Simulation summary

Q: What does r2SCAN+U shifted to the HSE06 gap give for Mg3Ni3MnO8 (R-3m)?
A: The RI at 589 nm (polarization ⊥ c) is 2.07 and the refractive index at 589 nm for light polarized along c is 2.10.

Task: estimate the r2SCAN shifted to the HSE06 gap + spin-orbit coupling result for RbTl2YCl6 (R3).
Answer: RI at 589 nm (polarization ⊥ c) 1.86 and refractive index at 589 nm for light polarized along c 1.82